Computed values

cubic ordered Mg0.25Zn0.75O (space group Pm-3m, cubic) was studied in HSE06 (remark: doubtful: it includes the strain energy of another functional's geometry), where its energy relative to the composition-weighted average of ZnO and MgO in their Fm-3m forms equals -2.365 meV per atom.
Within r2SCAN, Mg3ZnO4 (space group Pm-3m) (remark: doubtful: it includes the strain energy of another functional's geometry) is found to have an energy relative to the composition-weighted average of ZnO and MgO in their Fm-3m forms of -3.078 meV per atom.